[rev-vdW-DF2] the reaction MoCp2Cl2* → MoCp2Cl* + Cl* on Mo(110) precovered with 11.4 H per nm², 1.75 nm² cell: TS Mo···Cl distance (bond cleavage) = 3.06 angstrom, magnitude of the TS imaginary frequency with the slab atoms held fixed = 34 1/cm, net atomic Bader charges summed over the adsorbate in the transition state = -0.55 e, zero-point energy contribution to the forward activation barrier = -0.02 eV
[r²SCAN] Sb-substituted 4H-SiC (P63mc, dopant concentration 3.8×10²⁰ cm⁻³, 0.781% of C positions), neutral dopant in a periodic supercell, hexagonal site with 4 Si neighbors, undoped r2SCAN lattice parameters, 3m site symmetry, without SOC (remark: not checked against measurements; another form is close in energy, and other methods may prefer it; one dopant per cell can't show mixed charge states): free electrons per dopant = 1
[optB88-vdW//rev-vdW-DF2] reaction Ru(CH3NC(CH3)NCH2)(Me-amd)(CO)2* → Ru(Me-amd)(CO)2* + CH3NC(CH3)NCH2* on Al/Ru-terminated RuAl(110), Me-amd: N,N'-dimethylacetamidinate (remark: this method puts whole depositions too far uphill): ΔrE for separately adsorbed species = -0.39 eV
[r2SCAN on HSE06 geometries] 4H-silicon carbide (P63mc, #186), Mg incorporated on the Si sublattice next to O incorporated on the C sublattice (Mg_Si–O_C), 4H polytype, charge -1, spin 1/2, on the hexagonal site of C and the quasi-cubic site of Si, about Cs symmetry, nucleus: Si with 4 C at 1.88 to 1.90 Å, 2.72 Å from the atom with the most spin, mean of 2 alike: spin density integrated over the atom's Voronoi cell = 0.054 electrons
[vdW-DF2] CF2 adsorbed on bare W-terminated WC(0001), coverage 1.14 per nm², reacted: split into CF (on W) and F (on W), 1 C-F bond opened (remark: the same calculation in r2SCAN+rVV10 missed its lab check; other products may be lower): reactive adsorption energy relative to the gas-phase molecule (negative = exothermic) = -4.69 eV
[PBEsol (partly with r2SCAN force constants) + T-matrix] cubic diamond (carbon), F interstitial defect (F_i), charge-neutral, 1 unpaired spin (remark: not checked against measurements; leaves out scattering by the defect's spin or reorientation; from a small supercell, whose images affect the defect strongly; rough, as an atom is too loosely held to be harmonic): lowest-lying phonon scattering resonance frequency, phase-shift derived, sharp or broad = 2.7 THz
[rev-vdW-DF2] a bilayer of α-In2Se3-type In2Te3 (fourfold side up) on α-In2Se3-type In2Te3 (fourfold side down) sliding from AbBcA BcAaB to AbBcA CaBbC stacking, sites lettered from the bottom, anions in capitals (remark: not checked against measurements; a layer's own planes slip at some shifts, so it may keep its form only by symmetry; sensitive to the choice of valence shells): interlayer binding energy (in AbBcA BcAaB stacking) = 20.07 meV/Å²
[r²SCAN] amorphous In-Zn oxide (In:Zn = 1:2), O atom (bonded to 1 In and 3 Zn at 1.94 to 2.20 Å), defect-free, quenched sample 6 (remark: such values missed their lab check; a learned potential made the glass): oxygen-17 quadrupolar coupling C_Q = 1.70 MHz, ηQ = 0.11
[r²SCAN] amorphous oxide with a metal composition of In:Ga:Zn = 2:3:1, O atom (bonded to 2 In and 1 Ga; 3.13 Å from the defect) at an O vacancy (charge 0; the missing O was bonded to 1 In and 2 Ga; nearest metals Ga at 1.6 Å, In at 1.7 Å, Ga at 2.8 Å, Ga at 3.2 Å and Ga at 3.6 Å) (remark: not checked against measurements; a learned potential made the glass; includes a lasting rearrangement of the glass; with the core hole its sign may differ): initial-state oxygen 1s core-electron binding energy minus its mean value in the film without defects = -0.32 eV, ΔEB(O 1s, initial state) with respect to the same site in the defect-free cell = 0.04 eV
[r2SCAN+rVV10] bare β-Ga2O3(010), C atom (bonded to O and Mo; one of 5 alike) of intact adsorbed Mo(CO)6, coverage 0.73 per nm² (remark: the surface is metastable, as it has a lower form): d_C-O = 1.14 angstrom, d_C-Mo = 2.04 angstrom, height along the surface normal, measured from the adsorbate-free slab's topmost heavy atom = 4.4 angstrom
[r²SCAN] amorphous In-Ga oxide (In:Ga = 1:5), O atom (bonded to 3 Ga; 3.14 Å from the defect) at an O vacancy with one H 4.1 Å away (charge +1; as H on metal; the missing O was bonded to 3 Ga; the metals nearest to the vacant site are Ga at 2.2 Å, Ga at 2.6 Å, Ga at 2.9 Å, Ga at 3.1 Å and Ga at 3.1 Å) (remark: not checked against measurements; a learned potential made the glass; without the cell's charged background, about 0.2 eV higher per unit of positive charge; with the core hole its sign may differ): initial-state oxygen 1s core-electron binding energy minus its mean value in the film without defects = 0.17 eV, ΔEB(O 1s, initial state) with respect to the same site in the defect-free cell = -0.38 eV
[rev-vdW-DF2] reaction Ru(C2H5)Cp(CO)2* + O* → Ru(C2H5)(CO)2* + cyclo[CH(O)CHCHCHCH]* on Ru(10-11) (remark: the saddle is only one stage's, and another may be higher; the barrier may be far too high, as the path may not begin at the reactant's lowest pose; DFT didn't follow the whole path): TS Ru···C distance (bond cleavage) = 2.18 angstrom, C–O distance in the transition state, forming bond = 1.89 angstrom, magnitude of the TS imaginary frequency with the slab atoms held fixed = 448 1/cm, net atomic Bader charges summed over the adsorbate in the transition state = -1.91 e, zero-point energy contribution to the forward activation barrier = -0.03 eV
[DD-PBE0 on HSE06 geometries] monoclinic ZrO2 (P21/c), Mg on Zr's site next to N on O's site, charge 0, spin 1/2, on the O site with 3 Zr at a mean 2.09 Å, about C1 symmetry: net spin magnetization summed over all Mg sites = 0.01 electrons, net spin magnetization summed over all N sites = 0.70 electrons, net spin magnetization summed over all O sites = 0.29 electrons, net spin magnetization summed over all Zr sites = 0.00 electrons
[r²SCAN] amorphous indium-gallium oxide (1:1 In:Ga), O atom (bonded to 3 In and 1 Ga; to 4 In without the defect; 3.54 Å from the defect) at interstitial H (charge -1; as a hydroxyl; nearest metals Ga at 2.4 Å, Ga at 2.6 Å, Ga at 2.6 Å, In at 2.7 Å and In at 3.4 Å) (remark: not checked against measurements; a learned potential made the glass; metals trap two of the electrons, and in HSE06 such forms are almost never as stable as charge +1; without the cell's charged background, about 0.2 eV higher per unit of positive charge; with the core hole its sign may differ): initial-state oxygen 1s core-electron binding energy minus its mean value in the film without defects = -0.11 eV, ΔEB(O 1s, initial state) with respect to the same site in the defect-free cell = -0.24 eV
[r2SCAN+rVV10] Fe5 cluster adsorbed on monolayer MoSe2, most stable cluster geometry obtained, surface reaction not included (remark: this method missed its lab check; rests on an intact structure that is metastable against reacting with the surface): dissociation energy for loss of one atom as an isolated adatom = 1.70 eV, dissociation energy into adsorbed 3-atom and 2-atom clusters = 3.07 eV
[HSE] rhombohedral Sb2Te3 (R-3m), Ir on Sb's site (remark: this method missed its lab check): only thermodynamically stable charge state = 0.00 e
[GGA-PBEsol] cobalt (P63/mmc, #194), freestanding 1.19 nm (0001) film, 6 atomic layers thick, top surface covered by an ordered hydrogen overlayer at 9.6 atoms nm⁻²: DOS at EF per conductor atom = 0.928 states/(eV atom)
[r2SCAN+rVV10] Sr5Ti4O13 in the Ruddlesden-Popper structure with 2 substitutional Pb on the Sr sublattice per 2-formula-unit cell, lowest-energy arrangement found, stress-free, space group P-1, axes of the ideal Ruddlesden-Popper cell with a ≤ b (remark: not checked against measurements): unit cell parameter a = 3.888 angstrom, lattice parameter b = 3.914 angstrom, cell parameter along the c axis = 36.072 angstrom, volume per formula unit = 274.43 Å³, mean angle subtended at a shared anion by adjacent octahedral cations = 172.8 degrees, largest departure of a unit-cell angle from 90° = 1.3 degrees
[HSE] polar orthorhombic (Pca21) HfO2 with Sc on 12.5% of the cation sites and W on 6.25% of the cation sites, zero stress, one Hf26Sc4W2O64 special quasirandom structure (SQS): tr(ε^S)/3 (static, relative) = 22.6, ε11^S (static, a = long axis) = 18.9, static dielectric tensor component ε22 at constant strain = 25.0, static dielectric tensor component ε33 at fixed strain, with 3 along the polar axis c = 24.0
[r²SCAN] Zr segregant at the N-terminated Ru(0001)/TiN(111) coincidence interface, one impurity atom per 1.01 nm², near-coincidence match of 16:13 surface cells, in-plane rotation 13.9°, misfit accommodated by straining TiN 0.3% and 0.3% (remark: not checked against measurements; an idealized interface, with no sites tried inside the TiN): free-surface segregation energy in ruthenium, solute on the Ru fracture surface, referenced to a bulk substitutional site (negative if bound) = -1.54 eV
[PW6B95-D3(BJ)//ωB97X-D3(BJ)] gaseous NiOCl2 (remark: the singlet is spin-contaminated, so the true gap may be twice this): energy of the singlet relative to the quintet = 28.4 kJ/mol
[r2SCAN-D4/SMD//B3LYP-D4] F⁻-induced Si–Si bond scission in the silicon model cluster Si(OH)3–SiF3 in water, associative attack at 1 molar etchant, with 3 more water molecules included explicitly (remark: this method missed its lab check; the change with temperature is unreliable): log10 k (Eyring, per bond, k in s⁻¹, 80 °C, 1 M etchant) = 8.1
[r²SCAN] amorphous In-Ga-Zn oxide (In:Ga:Zn = 1:3:6), O atom (bonded to 1 In, 1 Ga and 2 Zn; to 1 Ga and 2 Zn without the defect; 3.28 Å from the defect) at an O vacancy with one H 2.5 Å away (charge -1; as H on metal; the missing O was bonded to 1 Ga and 2 Zn; the metals nearest to the vacant site are Zn at 1.3 Å, Ga at 1.7 Å, Ga at 2.8 Å, Zn at 2.9 Å and Zn at 3.4 Å) (remark: not checked against measurements; a learned potential made the glass; metals trap two of the electrons, and in HSE06 such forms are almost never as stable as charge +1; without the cell's charged background, about 0.2 eV higher per unit of positive charge; with the core hole its sign may differ): initial-state oxygen 1s core-electron binding energy minus its mean value in the film without defects = 0.10 eV, ΔEB(O 1s, initial state) with respect to the same site in the defect-free cell = 0.45 eV
[ωB97M-V//r2SCAN+rVV10] non-crystalline HfO2 with 6.7 F atoms per square nanometre, etch step *HfF4 + HCl(g) → *HfF4-Cl + H (on 1 O), where Cl is shared with Hf (HCl splitting its H-Cl bond), site with one Hf atom initially bonded to three O (1.96, 2.03, 2.03 Å) and four F (2.16, 2.18, 2.25, 2.43 Å), 1.19 nm² surface cell (remark: not checked against measurements; a barrierless path may exist; a higher saddle may lie on the way; one patch of a glass that a learned potential made; one site of one small amorphous model; the saddle covers only a later part of the step; the saddle may be that of another motion; the surface is metastable, as it has a lower form): activation energy from the initial state = 0.50 eV, ΔETS (relative to the separated reactants) = -0.58 eV
[rev-vdW-DF2] the reaction CH2CNCH* → CH2CN* + CH* on Co/Si-terminated CoSi2(110) (remark: this method missed its lab check): activation energy from the adsorbed reactant = 1.17 eV
[HSE] α-quartz SiO2 (P3221), S on O's site next to a vacancy of O, charge +1, spin 1/2, about C1 symmetry, nucleus: Si with 3 O at 1.61 to 1.62 Å and 1 S at 2.10 Å, 3.45 Å from the atom with the most spin (remark: this charge is never the stable one; the isotropic part lacks core polarization): ²⁹Si A-tensor principal component of least magnitude = -29.4 MHz, intermediate-magnitude principal value of the ²⁹Si hyperfine tensor = -29.5 MHz, ²⁹Si A-tensor eigenvalue of greatest magnitude = -36.1 MHz
[binary-encounter-Bethe (BEB) theory on G0W0 levels//ωB97X-D3(BJ)] gaseous SnF4(NMe3), name: tetrafluoro(trimethylamine)tin (remark: this method missed its lab check): maximum total electron ionization cross section σ_max = 17.9 Å²
[r2SCAN with a full core hole] amorphous In-Ga-Zn oxide (In:Ga:Zn = 3:2:1), O atom (of a hydroxyl; neighbours In at 2.16 Å (which has 6 O), In at 2.30 Å (5 O), In at 2.37 Å (6 O); H at 0.979 Å; 0.98 Å from the defect) at interstitial H (charge +1; as a hydroxyl; nearest metals In at 2.5 Å, In at 2.5 Å, In at 2.6 Å, In at 3.1 Å and Ga at 3.3 Å), 1 eV broadening, energy scale calibrated to ZnO's measured peak (remark: not checked against measurements; a learned potential made the glass): maximum cross-section σ_max of the 1st of 2 O K-edge absorption peaks = 1.16 Mb, X-ray absorption cross-section σ at the 2nd of 2 O K-edge peaks = 0.83 Mb
[r²SCAN] additional zinc atom in the amorphous ZrSiO4 matrix, mean of per-cell minimum-energy sites (remark: not checked against measurements; a learned potential made the glass): (2+/0) defect level above the top of the valence band = 3.27 eV
[ωB97X-D3(BJ)] Sn(CH3)Cl3 + Al(CH3)3 → Sn(CH3)2Cl2 + Al(CH3)2Cl ligand-exchange transition state in the gas phase, reaction path with spin multiplicity 1: imaginary frequency ν‡ (absolute value) = 60 1/cm, Hirshfeld partial charge summed over the first reactant's atoms = -0.03 e
[TASK on r2SCAN+rVV10 geometries] V-substituted 2H-MoTe2 (P63/mmc, 4.17% of Mo replaced, N_V = 5.4×10²⁰ cm⁻³), bulk layered host at its undoped r2SCAN+rVV10 lattice constants, regularly spaced neutral dopants, without spin-orbit effects (remark: not checked against measurements): valence-band shift ΔEv relative to the undoped crystal, aligned at the host cores = 0.062 eV, Bloch character retained by the valence band edge = 94 %, vanadium character of the valence band edge = 6.0 %, change in CBM energy due to doping, with the host atom cores as reference = 0.024 eV, CBM spectral weight = 99 %, V-projected weight of the conduction-band edge = 2.4 %
[GGA-PBEsol] ZrO2 + 6.25 at.% Ca (cation basis), orthorhombic Pbca, antipolar, with 3.12% of O sites empty to balance the dopant charge, +2% biaxial strain relative to the polar phase's (111) plane, lowest-energy orientation for this phase, one Zr30Ca2O62 SQS cell (remark: not checked against measurements): energy with respect to the monoclinic-phase film = -17.3 meV per formula unit